{"compound": "C substituting for O, with H added, near the a-SiO2/a-InGaZnO4 interface", "system": "1.2 Å deep in a-SiO2, measured from interface 1", "method": "HSE", "remark": "one site in one model; one charge is only metastable; the passivant doesn't stay bonded at the defect; a nearby site is lower; a lower state of another sort isn't counted; includes a wider rearrangement of the stack; an unsure charge correction; its depth differs with its charge; this method missed its lab check", "transition level above valence band of amorphous InGaZnO4 (+3/+2) [eV]": 3.44}
{"compound": "complex of a Ga vacancy and 2 added H near the a-Al2O3/a-InGaZnO4 interface", "system": "2.2 Å deep in a-InGaZnO4, measured from interface 1", "method": "TASK", "remark": "one site in one model; a metastable level in HSE06; the glass itself may hold the carrier; includes a wider rearrangement of the stack; the same calculation in HSE06 missed its lab check", "transition level above valence band of amorphous InGaZnO4 (+3/+2) [eV]": 0.57, "transition level above valence band of amorphous InGaZnO4 (+1/0) [eV]": 0.29}